Simulation summary

| formula | system | functional | remark | IR band intensity per simulation cell (sum over both field directions parallel to the surface) [km/mol] |
|---|---|---|---|---|
| α-cristobalite SiO₂(101) with a single-silanol density of 4.9 nm⁻² | band of the bend of OH bonded to Hf and Si (one mode per cell) at the reacting site after the step Hf-O-H* + SiH(NMe2)3 → Hf-O-SiH(NMe2)2* + HNMe2 (earlier: HfCl4 binds at O-H and loses Cl as HCl, then H2O replaces the grafted group's Cl with OH, releasing HCl (three times)), 1.6 nm² supercell | DFT (PBEsol) | not checked against measurements; the product may have lower forms; rough, from few k-points | 210 |